Computed values

rev-vdW-DF2 predicts that CH₃N(CH)CH₂CN(CH₃)CH₃_ads on cobalt (0001) has a nearest-neighbour C_ads–Co_surf distance of 1.88 Å, a nearest-neighbour H_ads–Co_surf distance of 1.80 Å, a nearest-neighbour N_ads–Co_surf distance of 2.05 Å, a C-H bond length of the adsorbed species of 1.17 Å, a maximum C–N bond distance in the adsorbate of 1.48 Å and a C–C bond distance in the adsorbate of 1.53 Å.